{"formula": "trigonal GeSeTe", "sg": "P3m1", "xc": "rev-vdW-DF2", "density of states within about 0.2 eV of the Fermi level [states/eV per atom]": 0.694, "mean Fermi velocity [10⁵ m/s]": 5.811}
{"formula": "monoclinic Ir3Si5Y2", "sg": "C2/c", "case": "Al_Si center (site 1 of 3), substitution level 1/20", "xc": "r²SCAN", "substitution energy [eV]": 0.2}
{"formula": "rhombohedral As2SeTe2", "sg": "R-3m", "case": "freestanding sheet, 1L", "xc": "HSE06+D3", "calculated band gap [eV]": 1.2, "measured": "bulk As2SeTe2 (amorphous): optical gap 0.83 eV (298 K, glass; edge at 15% transmission, 0.178 cm thick (absorption about 8 cm-1), optical transmission)"}
{"formula": "rhombohedral RbNbO3 (rubidium niobate)", "sg": "R3m", "xc": "r²SCAN", "remark": "doubtful", "hole mass (harmonic mean over directions) [m_e]": 1.778}